First-principles data

RPBE on rescaled r²SCAN geometries (VASP) run on aluminum (No. 225), rhenium on an aluminum site at a coherent twin boundary (CTB) on (111) (remark: not checked against measurements; the reference site may not be converged) finished: segregation energy (on the site nearest the fault plane, negative if bound) = -0.024 eV
RPBE on r²SCAN geometries run on molybdenum (No. 229), Ru substituting for Mo at the unstable stacking fault for 1/2[11-1] slip on (112) (remark: not checked against measurements) finished: segregation energy (on the site nearest the fault plane, negative if bound) = -0.652 eV
PBEsol on r²SCAN geometries run on rhodium aluminide (No. 221), substitutional Ta on the Rh sublattice at an anti-phase boundary on (110), with a shift of 1/2[1-11], after sliding sideways from the ideal structure (remark: not checked against measurements; the guest's magnetic state differs between sites; this method finds another magnetic state) finished: segregation energy (on the site nearest the fault plane, negative if bound) = -1.040 eV
HSE06 on r²SCAN geometries run on AlN (P63mc), interstitial Na at the I1 stacking fault on (0001), charge +1 (remark: not checked against measurements) finished: segregation energy (on the lowest site in the fault, negative if bound, from the side of the polar fault on which the guest's energy is lower) = 1.233 eV, segregation energy (on the lowest site near the fault, negative if bound, from the side of the polar fault on which the guest's energy is lower) = 0.001 eV
DFT-r2SCAN run on zinc oxide (No. 186), Cu interstitial at the (0001) I2 stacking fault, charge +1 (remark: not checked against measurements) finished: segregation energy (on the lowest site in the fault, negative if bound, from the side of the polar fault on which the guest's energy is lower) = -0.180 eV
PBEsol on r²SCAN geometries run on iridium (No. 225), calcium on an iridium site at a coherent twin boundary (CTB) on (111) (remark: not checked against measurements; the reference site may not be converged) finished: segregation energy (on the site nearest the fault plane, negative if bound) = -0.154 eV, segregation energy (on the lowest site near the fault, negative if bound) = -0.145 eV
PBEsol on rescaled r²SCAN geometries (VASP) run on gallium phosphide (No. 216), Ge_P at the (111) intrinsic stacking fault, charge -1 (remark: not checked against measurements; uncertain by about 0.005 eV from the potential step across the fault) finished: segregation energy (on the site nearest the fault plane, negative if bound, from the side of the polar fault on which the guest's energy is lower) = 0.002 eV, segregation energy (on the lowest site near the fault, negative if bound, from the side of the polar fault on which the guest's energy is lower) = -0.004 eV
rev-vdW-DF2 run on Si-terminated NiSi2(111) with one Ni atom 0.7 Å below the surface replaced by N, N relaxes off the site (remark: this method missed its lab check on pure metals; reference state: a whole plane shifted sideways, so it may depend on the slab's size) finished: segregation energy (from the like site 3.8 Å deep, negative if this site is favored) = -0.37 eV
HSE06 on r²SCAN geometries (VASP) run on indium antimonide (No. 216), Sn_Sb at the (111) intrinsic stacking fault, charge -1 (remark: not checked against measurements; uncertain by about 0.005 eV from the potential step across the fault) finished: segregation energy (on the site nearest the fault plane, negative if bound, from the side of the polar fault on which the guest's energy is lower) = 0.016 eV, segregation energy (on the lowest site near the fault, negative if bound, from the side of the polar fault on which the guest's energy is lower) = 0.001 eV
PBEsol on rescaled r²SCAN geometries (VASP) run on Ge (Fd-3m), interstitial Na at the extrinsic stacking fault on (111), charge +1 (remark: not checked against measurements) finished: segregation energy (on the lowest site in or beside the fault, negative if bound) = -0.515 eV
HSE06 on r²SCAN geometries run on zinc selenide (No. 216), Te_Se at the (111) intrinsic stacking fault, charge 0 (remark: not checked against measurements) finished: segregation energy (on the site nearest the fault plane, negative if bound) = -0.003 eV
r²SCAN (VASP) run on silicon carbide (No. 186), As_Si at a triple Shockley stacking fault (3SSF) of type (5,3) on (0001), 4H polytype, Zhdanov numbers counted towards the Si face, charge +1 (remark: not checked against measurements; uncertain by about 0.01 eV from the potential step across the fault) finished: segregation energy (on the site nearest the fault plane, negative if bound, from the bulk's cubic site, from the side of the polar fault on which the guest's energy is lower) = 0.153 eV, segregation energy (on the lowest site near the fault, negative if bound, from the bulk's cubic site, from the side of the polar fault on which the guest's energy is lower) = 0.085 eV
DFT-r2SCAN run on CdTe (F-43m), In on Cd's site at the coherent twin boundary on (111), a rotation twin, charge +1 (remark: not checked against measurements) finished: segregation energy (on the site nearest the fault plane, negative if bound, from the side of the polar fault on which the guest's energy is lower) = 0.006 eV, segregation energy (on the lowest site near the fault, negative if bound, from the side of the polar fault on which the guest's energy is lower) = 0.001 eV
BEEF-vdW on rescaled rev-vdW-DF2 geometries run on S in place of one Si atom in the top plane of the Si-terminated MnP-type RhSi(011) surface, axes b < a < c (remark: the same calculation in rev-vdW-DF2 missed its lab check on pure metals; reference state: run without spin, though it may be magnetic) finished: segregation energy (from the like site 4.2 Å deep, negative if this site is favored) = -1.43 eV
r²SCAN (VASP) run on InAs (F-43m), O on As's site at the intrinsic stacking fault on (111), charge +1 (remark: not checked against measurements; uncertain by about 0.005 eV from the potential step across the fault) finished: segregation energy (on the site nearest the fault plane, negative if bound, from the side of the polar fault on which the guest's energy is lower) = -0.001 eV, segregation energy (on the lowest site near the fault, negative if bound, from the side of the polar fault on which the guest's energy is lower) = -0.013 eV
PBEsol on r²SCAN geometries run on titanium nitride (No. 225), Pd dopant at an Ti lattice site, cation-plane coherent TB on (111), (remark: not checked against measurements; the reference site may not be converged; a lower structure may be missing) finished: segregation energy (on the site nearest the fault plane, negative if bound) = -0.319 eV
DFT-r2SCAN run on Ru (Fm-3m), V on Ru's site at the intrinsic stacking fault on (111) (remark: not checked against measurements) finished: segregation energy (on the site nearest the fault plane, negative if bound) = -0.034 eV
PBEsol on r²SCAN geometries run on niobium (No. 229), Re substituting for Nb at the unstable stacking fault for 1/2[1-11] slip on (110) (remark: not checked against measurements) finished: segregation energy (on the site nearest the fault plane, negative if bound) = 0.352 eV, segregation energy (on the lowest site near the fault, negative if bound) = -0.004 eV
DFT-r2SCAN run on nickel monoaluminide (No. 221), substitutional Zr on the Ni sublattice at an anti-phase boundary on (110), with a shift of 1/2[1-11], after sliding sideways from the ideal structure (remark: not checked against measurements) finished: segregation energy (on the site nearest the fault plane, negative if bound) = -0.859 eV
PBEsol on r²SCAN geometries run on silver (No. 225), Au substituting for Ag at the unstable stacking fault for 1/6[11-2] slip on (111) (remark: not checked against measurements) finished: segregation energy (on the site nearest the fault plane, negative if bound) = 0.001 eV
RPBE on r²SCAN geometries run on platinum (No. 225), Hf_Pt at the (111) intrinsic stacking fault (remark: not checked against measurements) finished: segregation energy (on the site nearest the fault plane, negative if bound) = -0.116 eV, segregation energy (on the lowest site near the fault, negative if bound) = -0.116 eV
PBEsol on r²SCAN geometries run on gold (No. 225), Zn substituting for Au at the unstable stacking fault for 1/6[11-2] slip on (111) (remark: not checked against measurements) finished: segregation energy (on the site nearest the fault plane, negative if bound) = -0.005 eV, segregation energy (on the lowest site near the fault, negative if bound) = -0.015 eV
HSE06 on r²SCAN geometries (VASP) run on gallium arsenide (No. 216), antimony on an arsenic site at a coherent twin boundary (CTB) on (111), a rotation twin, charge 0 (remark: not checked against measurements) finished: segregation energy (on the site nearest the fault plane, negative if bound) = -0.016 eV
r²SCAN+rVV10 on rescaled rev-vdW-DF2 geometries run on Co/Si-terminated CoSi(100) with one Si atom in the outermost plane replaced by As (remark: the same calculation in rev-vdW-DF2 missed its lab check on pure metals; the slab may have a lower magnetic state) finished: segregation energy (from the like site 4.4 Å deep, negative if this site is favored) = -1.63 eV